Within r2SCAN, interstitial Be in IrO2 (P42/mnm) is found to have a Bader charge of Be of 1.75 e, a magnetic moment of Be of 0 μB, a relaxation volume of 7.0 Å³ and a shortest Be-O distance of 1.64 Å. The reaction Te(C2H5)2(g) → TeC2H5* + C2H5* (dissociative adsorption; TeC2H5 goes to the Ga atom and C2H5 to the As atom) at two bonded surface atoms (bare Ga and bare As) on clean GaAs(110) (1.35 nm² cell) was studied in ωB97M-V//r2SCAN+rVV10 (remark: not checked against measurements), where its adsorption energy before reaction (negative if bound) equals -1.40 eV and its reaction energy (from the separated reactants to the product) equals -1.65 eV.